{"compound": "dissociation of adsorbed SiH3CH3 into adsorbed SiH2CH3 and H on I-covered, Si-terminated tetragonal MoSi2(112) (5.6 I nm⁻²)", "system": "surface cell area 1.24 nm²", "method": "r2SCAN+rVV10//rev-vdW-DF2", "remark": "the same calculation in rev-vdW-DF2 missed its lab check on clean surfaces' barriers; the barrier may be far too high, as the path may not begin at the reactant's lowest pose; the surface itself rearranges; the layer rearranges into a higher form than its reference, and a lower one may exist; the search may have missed a lower arrangement of the layer", "transition-state energy referenced to the vapor-phase reactant [eV]": 0.69}
{"compound": "hydroxylated α-Al2O3(0001) surface bearing 15.3 bridging OH per nm²", "system": "reaction O-SiHCl2* + H2O → O-SiHCl(OH)* + HCl (co-reactant's ligand exchange; following O-H* + SiHCl3 → O-SiHCl2* + HCl; the grafted Si is bonded to one O of the surface), 1.37 nm² supercell", "method": "transition-state theory on RPBE//r2SCAN+rVV10", "remark": "r2SCAN+rVV10 missed its lab check on barriers", "log10(r/s⁻¹) per free site from the gas at 1 Torr and 100 °C": -4.3, "log10(r/s⁻¹) per free site from the gas at 1 Torr and 200 °C": -3.1, "log10(r/s⁻¹) per free site from the gas at 1 Torr and 300 °C": -2.2, "log10(r/s⁻¹) per free site from the gas at 1 Torr and 400 °C": -1.6, "log10 surface reaction rate constant (s⁻¹, from the adsorbed state, 100 °C)": 3.6, "log10 surface reaction rate constant (s⁻¹, from the adsorbed state, 200 °C)": 5.4}